Computed values

According to hybrid DFT (HSE06), the N-N pair (N_O–N_O) in alpha-quartz GeO₂ (P3₁21) (charge -1, spin 1/2, about C1 symmetry, nucleus: Ge with 3 O at 1.74 to 1.77 Å and 1 N at 1.81 Å, 1.81 Å from the atom with the most spin) (remark: this charge is never the stable one) has a C_Q(⁷³Ge) of 31.0 MHz, a η_EFG of 0.71, a Voronoi atomic spin population ρ of -0.003 electrons, a net s-electron spin within the atom's projector augmented-wave sphere of -0.007 electrons, an atomic p spin population ρ_p (PAW sphere) of -0.009 electrons and a N_d↑ − N_d↓ in the atom's PAW sphere of 0.007 electrons. According to ωB97M-V/SMD//B3LYP-D4 with no outer waters, aqueous [Ga(C8H4O4)(H2O)4]⁺ (octahedral, singlet, ligand bound by 2 carboxyl O; ligand, in any protonation state: phthalate) has an intrinsic atomic orbital (IAO) charge of the Ga atom of 1.35 e, an intrinsic atomic orbital charge on the phthalate ligand of -1.30 e, a ⟨q_IAO⟩ of the H₂O ligands of 0.24 e and a net atomic charge of the most positive H from IAO population analysis of 0.452 e. According to rev-vdW-DF2//r²SCAN+rVV10, the reaction Ni* + 2 HCl(g) + 2 PMe3(g) → NiCl2(PMe3)2(g) + H2(g) at the added Ni atom (originally bonded to 3 Ni) on adatom-bearing Ni(111) (cell area 1.30 nm²) (remark: not checked against measurements; another spin state is close in energy) has an overall reaction energy per removed atom of -3.18 eV. According to LAK ΔSCF on r²SCAN geometries, a Ga atom (neighbours O at 1.83, 1.91 and 1.92 Å; H at 1.53 Å; nearest metal Ga at 3.16 Å; 1.53 Å from the defect) at an O vacancy with one H 4.1 Å away (charge -1; as H on metal; the missing O was bonded to 1 In and 2 Ga; the metals nearest to the vacant site are In at 1.6 Å, In at 1.6 Å, In at 2.9 Å, In at 3.2 Å and Ga at 3.5 Å) in amorphous In-Ga oxide (In:Ga = 2:1) (remark: not checked against measurements; a learned potential made the glass; metals trap two of the electrons, and in HSE06 such forms are almost never as stable as charge +1; without the cell's charged background, about 0.2 eV higher per unit of positive charge) has a ΔBE(Ga 2p) relative to the Ga mean in the defect-free film of -0.36 eV. At the CCSD(T)//ωB97X-D3(BJ) level, the gas-phase dissociation MoCpF2 → MoCpF + F (remark: not checked against measurements; a ground state's spin is unsure) shows a bond cleavage energy at 0 K of 4.75 eV. According to r²SCAN ΔSCF, the P-S pair (P_Ge–S_Ge) in alpha-Ge (at the measured lattice, charge +1, atom: S with 3 Ge at 2.37 Å, part of the defect) (remark: such values missed their lab check, which had only other elements; one k-point can split like atoms by about 0.3 eV) has a S 2p core-level binding energy shift relative to substitutional S on the Ge site in charge state 0 of 0.25 eV, an initial-state term of ΔE_B(S 2p) (reference: S on the Ge site, defect charge 0) of 0.09 eV and a final-state contribution to the S 2p core-level shift relative to S on the Ge site in charge state 0 of 0.16 eV. According to r²SCAN ΔSCF on r²SCAN+rVV10 geometries, an N atom (in C6H14N; bonded to 2 C, and to Al of the surface) of the adsorbed product of the step SiH3(NiPr2) → SiH3* + NiPr2* on clean AlN(10-10) surface (θ = 1.08 nm⁻²) (remark: its lab check passed, but had no case like this; the product may have lower forms) has a N 1s binding energy (referenced to the vacuum level of the adsorbate-free surface, calibrated to one measured line) of 402.62 eV, a XPS chemical shift of N 1s from the substrate component of 1.51 eV, an initial-state term of ΔE_B(N 1s) relative to the substrate line of 1.22 eV and a screening component of the substrate-referenced nitrogen 1s binding-energy shift of 0.29 eV. At the DFT (PBEsol) level, the band of the antisymmetric Mo-F stretch of F bonded to Mo and Rh (the lower in wavenumber of 2 such; one mode per cell) at the reacting site after the step MoF6 → MoF5* + F* on clean Rh(111) (simulation cell of 1.0 nm²) (remark: not checked against measurements; the product may have lower forms) shows an IR intensity per cell with the field normal to the surface of 0.0 km/mol. According to r²SCAN + T-matrix and Boltzmann transport, a N atom occupying an O lattice site (N_O) in monoclinic HfO₂ (P2₁/c) (threefold O site, charge +4, 1 unpaired electron, N relaxed off the site like an interstitial beside a vacancy, no free-carrier scattering, 1×10²⁰ cm⁻³) (remark: this method missed its lab check on dopants that give free carriers; leaves out scattering by the defect's spin or reorientation; the host's anharmonic force constants fit less well than usual) has an avg. phonon-defect scattering rate (ΔM only, f = 1.5 THz) of 0.00015 ns⁻¹, an avg. phonon-defect scattering rate (ΔM only, f = 2 THz) of 0.00045 ns⁻¹, an avg. phonon-defect scattering rate (ΔM only, f = 3 THz) of 0.0024 ns⁻¹, an avg. phonon-defect scattering rate (ΔM only, f = 4 THz) of 0.016 ns⁻¹, an avg. phonon-defect scattering rate (ΔM only, f = 6 THz) of 0.28 ns⁻¹ and an avg. phonon-defect scattering rate (ΔM only, f = 8 THz) of 5.3 ns⁻¹. According to DFT (r2SCAN), HfO₂:Tb (6.25 cat%) in the monoclinic P21/c phase with compensating V_O on 1.56% of sites (fully relaxed, single Hf₃₀Tb₂O₆₃ SQS) (remark: not checked against measurements) has a smallest of the three pseudocubic lattice parameters of 5.153 Å, an intermediate axis length of the pseudocubic unit cell of 5.192 Å and a longest pseudocubic lattice constant of 5.324 Å. According to PBEsol on rescaled r²SCAN geometries, an additional F atom in a-W₂C (without zero-point correction, top of the lowest-barrier long-range migration path in one cell, tungsten neighbors at 1.98, 2.07 and 2.11 Å) (remark: not checked against measurements; the search's rougher settings may have chosen the wrong site or path; the chain of hops may not join up in DFT; for H in metallic glasses such barriers are mostly above the measured ones; a learned potential made the glass) has a per-atom permeation barrier relative to gaseous F₂ of 1.15 eV. At the harmonic transition-state theory on RPBE//rev-vdW-DF2 level, the reaction MoHCp(CO)3* → MoCp(CO)3* + H* on Mo(110) precovered with 9.1 CO per nm² (A = 1.75 nm²) (remark: may be too fast, as any rise to the separated fragments isn't counted) shows a log10 of the rate constant of the forward reaction in s⁻¹ at 200 °C of 12.6, a log10 of the rate constant of the forward reaction in s⁻¹ at 300 °C of 12.7 and a log10 of the rate constant of the forward reaction in s⁻¹ at 400 °C of 12.8. At the ωB97M-V without VV10//ωB97X-D3(BJ) level, gaseous Pd(NH2)(hfac) (name: amido(hexafluoroacetylacetonato)palladium) (remark: not checked against measurements) shows a static electronic polarizability (α_xx + α_yy + α_zz)/3 of 18.0 Å^3. According to DFT (r2SCAN), polar orthorhombic (Pca21) Hf0.5Zr0.5O2 with Zn on 3.12% of the cation sites and compensating vacancies on 1.56% of the O sites (clamped to the polar phase's (111) plane at 0% biaxial strain, in its own lowest orientation, one quasi-random Zr16Hf15ZnO63 cell) (remark: not checked against measurements) has a ΔE vs. polar Pca21 film of 0.0 meV per formula unit. At the hybrid DFT (HSE06) level, the In-Ni pair (In_Si–Niᵢ) in c-Si (Q = 0, S = 1/2, point group ~Cs) shows a total spin population on the In atoms of 0.10 electrons, a total spin population on the Ni atoms of 0.42 electrons and a total spin population on the Si atoms of 0.48 electrons. At the rev-vdW-DF2 level, the reaction SiH4* → SiH3* + H* on Co/Si-terminated CoSi(100) precovered with 13.7 Si per nm² (1.17 nm² cell) (remark: this method missed its lab check on clean surfaces' barriers) shows an E_a from the adsorbed reactant of 0.68 eV, an E_a of the reverse step, with the products adsorbed apart as the reference of 1.68 eV and an apparent activation barrier, referenced to the gas-phase reactant of 0.41 eV. According to r²SCAN-D4/SMD//B3LYP-D4 with no outer waters, the aqueous conversion of [TeO(C3H3O4)2(OH)3]⁻ (octahedral, singlet, ligand bound by 2 carboxyl O, protonated at carboxyl O ×2) to [TeO(C3H2O4)(C3H3O4)(OH)2]⁻ (octahedral, singlet, ligand bound by 3 carboxyl O, protonated at carboxyl O) (balanced by liquid water; ligand, in any protonation state: malonate) (remark: not checked against measurements) has a ΔG° at 25 °C of 0.4 kJ/mol. According to r²SCAN+rVV10, the band of the C-C stretch of CH bonded to two C and Ru (mixed with the skeletal bend at Ru bonded to two C and 9 Ru; the 2nd highest in wavenumber of 3 such; one mode per cell) at the reacting site before the step C5H5* → C5H4* + H* (earlier: Cp is adsorbed alone) on clean Ru(0001) (simulation cell of 1.0 nm²) (remark: not checked against measurements) has an IR intensity per cell with the field normal to the surface of 1.6 km/mol. At the hybrid DFT (HSE06) level, the P-P pair (P_Si–P_Si) in zircon (ZrSiO₄) (ground-state configuration in each charge state) (remark: the pair may not be bound; not checked against measurements) shows a transition level (0/2-) above E_v of 5.85 eV, a pressure coefficient of the (0/-2) charge transition level with respect to the valence band edge of 24 meV/GPa and a pressure derivative of the (0/-2) level depth below the conduction-band minimum of 3 meV/GPa. At the hybrid DFT (HSE06) level, Ni on Y's site in cubic Y2O3 (Ia-3) (on the Y site with 6 O neighbours at a mean 2.28 Å, net spin 1 μB at charge -2 and 0 μB at charge -3, in a metastable form at charge -2) (remark: it has rearranged away from the named sites; such energies were too low in their lab check) shows a vertical absorption energy for exciting an electron from the defect at charge -3 to the conduction band of 1.60 eV. At the DFT (r2SCAN) level, mode I cleavage on (10-14) in aluminum oxide Al₂O₃ (R-3c) (corundum-type structure, a cut that shares one atomic plane's atoms between the two sides, with O outermost on both sides) (remark: this cut was chosen for its relaxed work, and a flat one may break fewer bonds) shows a cleavage stress σ at an opening of 0.15 Å (unrelaxed) of 28.7 GPa, a cleavage stress σ at an opening of 0.3 Å (unrelaxed) of 42.0 GPa, a cleavage stress σ at an opening of 0.45 Å (unrelaxed) of 46.2 GPa, a cleavage stress σ at an opening of 0.49 Å (unrelaxed) of 46.4 GPa, a cleavage stress σ at an opening of 0.6 Å (unrelaxed) of 45.4 GPa and a cleavage stress σ at an opening of 0.8 Å (unrelaxed) of 40.7 GPa. According to RPBE//r²SCAN+rVV10, the reaction O-AlEt2* + N2H4 → O-AlEt(NHNH2)* + C2H6 (co-reactant's ligand exchange; following O-H* + AlEt3 → O-AlEt2* + C2H6; the grafted Al is bonded to one O and one OH of the surface) on α-cristobalite SiO2(101) with 4.9 single silanols per nm² (1.63 nm² cell) (remark: r2SCAN+rVV10 missed its lab check on barriers) has a ΔE‡ relative to the adsorbed reactants of 0.94 eV, an E_TS relative to the separated reactants of 0.16 eV and a reverse barrier from the adsorbed products of 0.62 eV. According to optB88-vdW on rev-vdW-DF2 geometries, an ordered monolayer of the amine C12H27N (R-NH2 → RNH2*, R = dodecyl) on clean Ti(0001) (packing density 5.39 molecules/nm², 2 per supercell) (remark: not checked against measurements; r2SCAN+rVV10's magnetism here may be an artefact; without spin, though the layer may be magnetic) has an average reaction energy per adsorbate (uncoated surface and gas as reference, negative = favourable) of -2.32 eV. According to DFT (r2SCAN), a Zn atom (bonded to 4 O; 3.26 Å from the defect) at an O vacancy holding one H (charge +1; as H on metal; the missing O was bonded to 2 In and 1 Ga; nearest metals Ga at 1.9 Å, In at 1.9 Å, In at 2.5 Å, Ga at 2.9 Å and Zn at 3.0 Å) in amorphous multicomponent oxide with In, Ga and Zn cations in a mole ratio of 2:3:1 (remark: not checked against measurements; a learned potential made the glass; without the cell's charged background, about 0.2 eV higher per unit of positive charge; with the core hole its sign may differ) has an initial-state Zn 1s core-level shift (CLS) from the mean Zn binding energy in the defect-free film of -0.34 eV and an initial-state contribution to the Zn 1s binding energy shift, referenced to the same atom with no defect present of 0.05 eV. According to rev-vdW-DF2, a bilayer of GaSe-type GaInSe2 (Se-In-Ga-Se from the bottom) on SnSe2 in AbC AccA stacking (bottom-up stacking notation, uppercase anions, strained into a commensurate 1×1 cell) (remark: not checked against measurements) has a VBM energy with the top-side vacuum level set to zero of -5.805 eV and a conduction band minimum relative to the top vacuum level of -5.185 eV. At the hybrid DFT (HSE06) level, an O vacancy near the interface of HfO2/SiO2 on Si(001) (model 2) (0.1 Å deep in a-SiO₂ beyond interface no. 3 (second interface of SiO₂ with HfO₂), 1 Hf and 1 Si around the site) (remark: one site in one model) shows a net spin magnetic moment in charge state +2 of 0.00 μ_B and a smallest Si-Hf spacing across the vacancy for defect charge +2 of 4.93 Å. According to G0W0@ωB97X-D3(BJ)//ωB97X-D3(BJ), gaseous Ir(hfac)(C2H4) (name: (ethylene)(hexafluoroacetylacetonato)iridium) (remark: not checked against measurements) has a binding energy of the occupied level numbered 13 from the HOMO, degenerate sets counted once of 15.5 eV, a binding energy of the occupied level numbered 14 from the HOMO, degenerate sets counted once of 16.1 eV, a binding energy of the occupied level numbered 15 from the HOMO, degenerate sets counted once of 16.1 eV, a binding energy of the occupied level numbered 16 from the HOMO, degenerate sets counted once of 16.2 eV, a binding energy of the occupied level numbered 17 from the HOMO, degenerate sets counted once of 16.3 eV and a binding energy of the occupied level numbered 18 from the HOMO, degenerate sets counted once of 16.9 eV. At the harmonic transition-state theory on r²SCAN+rVV10//rev-vdW-DF2 level, the reaction Hf(CH3)2Cp2* + H* → Hf(CH3)2(Cp)* + CpH* on Si-terminated HfSi(210) (axes b < c < a) (remark: the same calculation in rev-vdW-DF2 missed its lab check on barriers; only an estimate, as no saddle converged) shows a lg(k_f/s⁻¹) at 200 °C, site-normalised, unit coverages of 2.2, a lg(k_f/s⁻¹) at 300 °C, site-normalised, unit coverages of 4.0, a lg(k_f/s⁻¹) at 400 °C, site-normalised, unit coverages of 5.3 and a 300 °C reverse rate constant per site at unit coverages, log10(k/s⁻¹) of 1.2. At the DFT (r2SCAN) level, I bound to the Pt vacancy in PtAl₂ intermetallic (Fm-3m) (I in 8-fold Al coordination) shows an I Bader charge of -1.17 e and an I Bader volume of 35.9 Å^3. According to DFT (r2SCAN), an O atom (bonded to 4 In; 2.70 Å from the defect) at an O vacancy with one H 2.6 Å away (charge -1; as H on metal; the missing O was bonded to 4 In; the metals nearest to the vacant site are In at 1.8 Å, In at 2.1 Å, In at 2.3 Å, In at 3.0 Å and In at 3.9 Å) in amorphous-phase In₂O₃ (remark: such values missed their lab check; a learned potential made the glass; it may ionize in a larger cell; metals trap two of the electrons, and in HSE06 such forms are almost never as stable as charge +1; the sign means little, as η is near 1) has a ¹⁷O quadrupolar coupling constant C_Q of 2.74 MHz and a quadrupolar asymmetry of 0.97. At the DFT (r2SCAN) level, a pair of substitutional manganese (replacing aluminum) and interstitial oxygen atoms in RuAl intermetallic (Pm-3m) (CsCl structure type, 108 lattice sites, pair separation 3.38 Å, no common host nearest neighbours, O with 2 Al and 2 Ru nearest neighbours) shows an excess relaxation volume of the pair over the two separated defects combined of 0.1 Å^3, a largest shift in position of any host atom of 0.32 Å, a Mn Bader charge of 0.70 e, a minimum Mn-Ru distance of 2.55 Å, an offset Δr(Mn) from the lattice site of 0.04 Å and an O Bader charge of -1.42 e. At the HSE06 ΔSCF on r²SCAN geometries level, the F-Ta pair (F_S–Ta_Mo) in 2H-MoS₂ (2H polytype, at the measured lattice, charge 0, atom: Ta with 1 F at 2.19 Å and 5 S at 2.41 to 2.43 Å, part of the defect) (remark: such values missed their lab check, which had only other elements; the frozen core may make Ta's shifts 10 to 20% too large) shows a Ta 4f core-level binding energy shift relative to substitutional Ta on the Mo site in charge state -1 of 0.87 eV.